With the study of doping limits (r²SCAN+rVV10, against HSE06's band edges), we obtain for Sc$_{4}$C$_{3}$ (I-43d) an n-type doping limit below the conduction band minimum of -0.33 eV, a Fermi-level limit for hole doping, measured upward from the top of the valence band of -0.50 eV and a larger of the n-type and p-type doping limits of -0.33 eV. With the study of doping limits (r²SCAN, against HSE06's band edges), we obtain for wurtzite zinc sulfide an n-type doping limit below the conduction band minimum of 0.20 eV and a Fermi-level limit for hole doping, measured upward from the top of the valence band of -0.44 eV.